Hg-substituted GaAs (F-43m, 3.12% Hg occupancy on the Ga site, 6.9×10²⁰ cm⁻³) (periodic charge-neutral doping, pristine r2SCAN lattice constants, SOC not included) was studied in HSE06 on r2SCAN geometries (remark: this method missed its lab check), where its absorption-edge blueshift equals 0.295 eV, its optical (conductivity) effective mass of holes equals 0.406 mₑ and its ħω_p equals 1.53 eV.
Within LAK on r2SCAN geometries, C-substituted InSb (F-43m, 3.12% C occupancy on the Sb site, 4.5×10²⁰ cm⁻³) (ordered neutral dopants, r2SCAN+rVV10 lattice parameters of the pristine host, spin-orbit coupling neglected) (remark: the same calculation in HSE06 missed its lab check) is found to have a rigid-band blue shift of the absorption edge of the undoped host at the same hole density of 0.399 eV, a rigid-band optical mass of the undoped host at the same hole density of 0.380 mₑ and an unscreened plasma energy of the undoped host in the rigid-band approximation at the same hole concentration of 1.28 eV.
InAs (F-43m) with Hg on 3.12% of the In sites (5.6×10²⁰ cm⁻³) (periodic array of neutral dopants, at the undoped r2SCAN+rVV10 lattice, no spin-orbit coupling) was studied in LAK on r2SCAN geometries (remark: the same calculation in HSE06 missed its lab check), where its absorption-edge blueshift equals 0.252 eV, its optical (conductivity) effective mass of holes equals 0.491 mₑ and its ħω_p equals 1.25 eV.
Si-doped GaAlAs₂ (P-4m2, 3.12% of Al sites substituted, 3.4×10²⁰ cm⁻³) (non-SOC calculation, ordered alloy host at its undoped r2SCAN lattice constants, periodic neutral impurity array) was studied in LAK on r2SCAN geometries (remark: the same calculation in HSE06 missed its lab check; the sampled k-points may miss some valleys), where its increase in the optical gap ΔE_g,opt (undoped host, equal electron density in jellium) equals 0.182 eV, its m*_opt (undoped host + jellium, same electron concentration) equals 0.311 mₑ and its unscreened plasma frequency of the undoped host with the same number of electrons in a jellium background equals 1.23 eV.
Within r2SCAN meta-GGA, cubic ZnS (F-43m) with I on 1.56% of the S sites (4.0×10²⁰ cm⁻³) (periodic array of neutral dopants, at the undoped r2SCAN lattice, no spin-orbit coupling) (remark: the same calculation in HSE06 missed its lab check) is found to have a ΔE_BM (pristine host, rigid-band model, equal electron density) of 0.794 eV, a m*_e,opt of the undoped host in the RBA at matched carrier density of 0.360 mₑ and an unscreened intraband plasma energy ħω_p of the dopant-free host with the Fermi level rigidly shifted to the same electron density of 1.24 eV.
Within LAK on r2SCAN geometries, MgZnO₂ (Pmc2₁) containing 6.6×10²⁰ cm⁻³ Ga dopants on Mg sites (Ga occupancy of 3.12% of the Mg sites) (non-SOC calculation, ordered alloy host at its undoped r2SCAN lattice constants, periodic neutral impurity array) (remark: the same calculation in HSE06 missed its lab check) is found to have a ΔE_BM (pristine host, rigid-band model, equal electron density) of 0.746 eV, a m*_e,opt of the undoped host in the RBA at matched carrier density of 0.441 mₑ and an unscreened intraband plasma energy ħω_p of the dopant-free host with the Fermi level rigidly shifted to the same electron density of 1.44 eV.
Mn-substituted InAs (F-43m, 3.12% Mn occupancy on the In site, 5.6×10²⁰ cm⁻³) (ordered neutral dopants, r2SCAN+rVV10 lattice parameters of the pristine host, spin-orbit coupling neglected) was studied in TASK on r2SCAN geometries (remark: the same calculation in HSE06 missed its lab check), where its rigid-band blue shift of the absorption edge of the undoped host at the same hole density equals 0.365 eV, its rigid-band optical mass of the undoped host at the same hole density equals 0.460 mₑ and its unscreened plasma energy of the undoped host in the rigid-band approximation at the same hole concentration equals 1.29 eV.